DFT results

A Zn atom (neighbours O at 1.95, 1.98, 1.98 and 1.99 Å; H at 1.94 Å; nearest metal Ga at 2.95 Å; 1.94 Å from the defect) at interstitial H (charge 0; as H on metal; nearest metals Zn at 1.8 Å, Zn at 1.9 Å, Ga at 2.5 Å, Zn at 2.8 Å and Ga at 3.2 Å) in a-InGaZnO₄ (cooling rate 3 K/ps) was studied in LAK on r²SCAN geometries (remark: a learned potential made the glass; the structure isn't a minimum in HSE06; the isotropic part lacks core polarization; this form is never the stable one in HSE06), where its ⁶⁷Zn isotropic hyperfine parameter A_iso equals -27.2 MHz, its ⁶⁷Zn hyperfine tensor eigenvalue closest to zero equals -12.9 MHz, its zinc-67 principal hyperfine parameter A of intermediate magnitude equals -30.2 MHz and its principal value of A(⁶⁷Zn) with the largest magnitude equals -38.4 MHz.
Within r²SCAN+rVV10, a surface Al atom (bonded to 6 Ru and 4 Al, and to Ta of the adsorbate; level with the adsorbate-free surface's top heavy atom) beside intact adsorbed TaF5 on bare, unpassivated (110) RuAl (coverage 1.00 per nm²) is found to have a length of the shortest aluminum–ruthenium bond of 2.55 angstrom, a longest Al–Ru bond length of 2.58 angstrom, a smallest bonded Al–Al distance of 2.90 angstrom, a longest Al-Al bond distance of 2.99 angstrom and an Al–Ta bond length to the adsorbate of 3.16 angstrom.
Within DFT (r2SCAN), Ru Σ7 (0001) twist GB (hcp) with H (most stable site, one solute atom per 1.33 nm²) is found to have a distance from the H solute to the nearest Ru atom of 2.01 angstrom, a QTAIM charge of the H solute of -0.24 e and a V_Vor(H solute) of 8.5 Å^3.
ZrO₂ (polar orthorhombic Pca2₁) doped with Gd on 6.25% of the cation sublattice and charge-balanced by vacancies on 1.56% of O sites ((111) film at 0% biaxial strain, one quasi-random Zr30Gd2O63 cell, uniform polarization reversal through the tetragonal structure) was studied in DFT (LDA) (remark: not checked against measurements), where its polarization switching barrier equals 26.7 meV per formula unit, its energy difference between the reversed and initial states at fixed dopant positions equals 15.3 meV per formula unit and its Psp (half the switching charge along c) equals 49.5 μC/cm2.
the reaction MnI(CO)₄(g) + e⁻ → Mn(CO)₄⁺(g) + I⁻(g) + e⁻ was studied in B2GP-PLYP-D3(BJ)//ωB97X-D3(BJ) (remark: not checked against measurements; a ground state's spin is unsure), where its thermodynamic energy threshold E_thr at 0 K equals 7.86 eV.
Within binary-encounter-Bethe (BEB) theory on Hartree-Fock orbitals with an ωB97M-V threshold, gaseous AlMe(CF3) (name: methyl(trifluoromethyl)aluminium) (remark: not checked against measurements) is found to have a Maxwellian EII rate coefficient at kT_e = 2 eV of 3.6e-16 m³/s, a Maxwellian EII rate coefficient at kT_e = 3 eV of 2.2e-15 m³/s, a Maxwellian EII rate coefficient at kT_e = 5 eV of 1.2e-14 m³/s and a Maxwellian EII rate coefficient at kT_e = 10 eV of 6.1e-14 m³/s.
Cl substituting for Al at the coincidence interface of Al-terminated θ-CuAl2(001) with O-terminated α-quartz SiO2(0001) (substituting for Al 0.3 Å from the interface plane, one solute atom per 1.08 nm², matched at 3:5 surface cells, rotated by 15°, SiO2 strained by 3.5% and -0.4%) was studied in DFT (r2SCAN) (remark: not checked against measurements; an idealized interface, with no sites tried inside the SiO2; the partner has distorted), where its ΔE_seg from a substitutional site in bulk CuAl₂ (negative = attractive) equals -2.18 eV.
Cᵢ in beta-silicon nitride (P6₃/m) (net spin 1 μB at charge +1 and 2 μB at charge 0, in a metastable form at charge 0) was studied in DFT (r2SCAN) (remark: such energies were too low in their lab check), where its vertical absorption energy for exciting an electron from the defect at charge 0 to the conduction band equals 3.94 eV and its vertical emission energy for radiative capture of a hole by the defect in charge state 0 equals 1.05 eV.
Within r²SCAN+rVV10 on r²SCAN geometries, an extra Li atom in densified amorphous SiO2 (charge 0, mean over cells) (remark: not checked against measurements; the glass is a bond-switching model; charge or spin leaves the guest in some cells) is found to have a migration barrier over 10 Å from the lowest-energy site of 0.89 eV.
Within PBE0-D3(BJ), gaseous LaMe3 is found to have a La-L bond length (L bound through C) of 2.460 angstrom, an IAO partial charge of the central La atom of 1.25 e and an atoms-in-molecules (AIM) charge of the central La atom of 1.88 e.
the gas-phase dissociation TeCl(SMe) → Te(SMe) + Cl was studied in CCSD(T)//ωB97X-D3(BJ) (remark: not checked against measurements), where its BDE at 0 K equals 2.58 eV.
Within RPBE//r²SCAN+rVV10, the reaction EtSH → SH* + C2H5* (EtSH = ethanethiol) on bare Cu(111) (0.88 nm² cell) (remark: r2SCAN+rVV10 missed its lab check on barriers) is found to have an activation barrier from the adsorbed state of 1.06 eV and an apparent barrier (transition state vs. separated reactants) of 1.14 eV.
the gas-phase dissociative ionization e⁻ + InMe2Cl → InMeCl + CH3⁺ + 2 e⁻ was studied in r²SCAN-D4//ωB97X-D3(BJ) (remark: not checked against measurements), where its thermodynamic energy threshold E_thr at 0 K equals 12.53 eV.
gaseous GeCl3(NCO) (name: trichloro(isocyanato)germane) was studied in binary-encounter-Bethe (BEB) theory on Hartree-Fock orbitals with an ωB97M-V threshold (remark: not checked against measurements), where its Maxwellian EII rate coefficient at kT_e = 2 eV equals 1.3e-16 m³/s, its Maxwellian EII rate coefficient at kT_e = 3 eV equals 1.6e-15 m³/s, its Maxwellian EII rate coefficient at kT_e = 5 eV equals 1.4e-14 m³/s and its Maxwellian EII rate coefficient at kT_e = 10 eV equals 8.7e-14 m³/s.
One Xe atom in hydrogenated amorphous carbon (a-C:H) with 36% H (modelled as C96H54) (at one cell's lowest site, centred 2.36 Å from the nearest atom of the undisturbed glass, closest contact Xe to H 2.67 Å) was studied in r²SCAN+rVV10 (remark: not checked against measurements; the glass is a bond-switching model), where its dissolution energy (referenced to the free gas, negative if favorable) equals 0.51 eV and its vibrational zero-point contribution to the solution energy E_sol equals 0.02 eV.
Within DFT (PBEsol), Hf₀.₅Zr₀.₅O₂ (polar orthorhombic Pca2₁) doped with La on 6.25% of the cation sublattice and charge-balanced by vacancies on 1.56% of O sites ((111) film at -2% biaxial strain, one quasi-random Hf15Zr15La2O63 cell, single domain, axis 1 the long one and 3 along the polarization as counted from fluorite) (remark: not checked against measurements) is found to have a C11 of 378 GPa, a C22 of 365 GPa, a C33 of 368 GPa, a C23 of 129 GPa, a C13 of 131 GPa and a C12 of 158 GPa.
An O atom (bonded to 4 In; 3.37 Å from the defect) at an O vacancy holding one H (charge -1; as H on metal; the missing O was bonded to 1 In, 1 Ga and 1 Zn; nearest metals In at 1.7 Å, In at 2.0 Å, In at 2.3 Å, Zn at 2.3 Å and Zn at 3.7 Å) in amorphous In-Ga-Zn-O (In:Ga:Zn = 5:1:6) was studied in DFT (r2SCAN) (remark: such values missed their lab check; a learned potential made the glass; the structure isn't a minimum in HSE06; metals trap two of the electrons, and in HSE06 such forms are almost never as stable as charge +1), where its ¹⁷O QCC (C_Q) equals 2.09 MHz and its quadrupole asymmetry parameter η equals 0.81.
a pair of neutral Mg and Zr atoms in vacuum (lowest electronic state found, relative to the separate atoms) was studied in scalar-relativistic PBE0 (remark: not checked against measurements), where its energy relative to the separated atoms at R = 1.8 Å equals 5.555 eV, its energy relative to the separated atoms at R = 2 Å equals 2.625 eV, its energy relative to the separated atoms at R = 2.2 Å equals 1.026 eV, its energy relative to the separated atoms at R = 2.4 Å equals 0.133 eV and its energy relative to the separated atoms at R = 2.6 Å equals -0.346 eV.
An Al atom (bonded to 2 C and Cl, and to 3 O of the surface) of intact adsorbed AlMe2Cl on clean α-Al₂O₃(0001) slab (coverage 0.73 per nm²) was studied in HSE06 ΔSCF on r²SCAN+rVV10 geometries (remark: its lab check passed, but had no case like this), where its ΔEB(Al 2p3/2) relative to the substrate line equals 1.44 eV.
Within CCSD(T)//ωB97X-D3(BJ), F atom elimination from WH₂F₂ upon gas-phase electron capture to leave the WH₂F⁻ anion (remark: not checked against measurements; a ground state's spin is unsure) is found to have a thermodynamic energy threshold E_thr at 0 K of 4.67 eV.
gaseous ClF (name: chlorine monofluoride) was studied in binary-encounter-Bethe (BEB) theory on Hartree-Fock orbitals with an ωB97M-V threshold (remark: not checked against measurements), where its Maxwellian EII rate coefficient at kT_e = 2 eV equals 4e-17 m³/s, its Maxwellian EII rate coefficient at kT_e = 3 eV equals 4.4e-16 m³/s, its Maxwellian EII rate coefficient at kT_e = 5 eV equals 3.6e-15 m³/s and its Maxwellian EII rate coefficient at kT_e = 10 eV equals 2.2e-14 m³/s.
C on O's site (0.8 Å outside the electrode's outer plane; nearest its centre are C at 0.0 Å, N at 1.3 Å and Ti at 1.9 Å) in a stack of monoclinic ZrO2(010) between TiN(001) electrodes with 5.5 more O per nm² was studied in PBEsol on r²SCAN geometries (remark: atoms' shifts narrowly missed their lab check; one small model of the interface; includes a wider rearrangement of the stack; atoms move off their sites), where its defect-induced initial-state ΔEB(O 1s) for one atom at a distance of 2.7 Å from the defect center equals -0.01 eV, its initial-state ΔBE(O 1s) due to the defect (single atom, lower ΔBE of 2 site types 2.8 Å from defect center) equals -0.38 eV, its defect-induced O 1s XPS binding energy shift in the initial-state approximation for the one atom of the higher-valued of 2 types located 2.8 Å from the center of the defect equals 0.18 eV, its defect-induced initial-state ΔEB(N 1s) for one atom at a distance of 2.8 Å from the defect center equals -0.19 eV, its defect-induced initial-state ΔEB(N 1s) for one atom at a distance of 2.9 Å from the defect center equals -0.33 eV and its defect-induced initial-state ΔEB(Ti 2p) for one atom at a distance of 3.1 Å from the defect center equals -0.08 eV.
NH3 adsorbed on a full inhibitor layer of acetic acid (bound by AcOH + OH* → C2H3O2* + H2O; 3.4 per nm²) on a-SiO₂ slab with 4.1 surface OH per nm² (1.45 nm² cell) was studied in rev-vdW-DF2//r²SCAN+rVV10 (remark: r2SCAN+rVV10 missed its lab check on layers' densities and losses; one patch of a glass that a learned potential made; the slab has a lower form), where its molecular adsorption energy, E(surface + molecule) − E(surface) − E(molecule) equals -0.51 eV.
gaseous ZrHF3⁺ (doublet, cation of: trifluorohydridozirconium) was studied in ωB97X-D3(BJ), where its zero-point energy EZP equals 0.222 eV, its minimum harmonic frequency ω_min equals 81 cm-1 and its highest harmonic frequency ω_max equals 762 cm-1.